Computed values

TiWMn4 intermetallic in P-3m1, trigonal / DFT-HSE06 / electronic density of states near the Fermi level (within about 0.4 eV): 0.817 states/eV per atom
SnPb2O4 (tin lead oxide) in Pmc2_1, orthorhombic / DFT-r2SCAN / mean atomic volume: 18.3 Å³ per atom